ωB97X-D3(BJ) gives gaseous SiCl3(acac) (name: (acetylacetonato)trichlorosilane) a smallest Cl–Si–O bond angle of 85 °, a largest chlorine–silicon–oxygen bond angle of 178 ° and an O–Si–O interatomic angle of 88 °.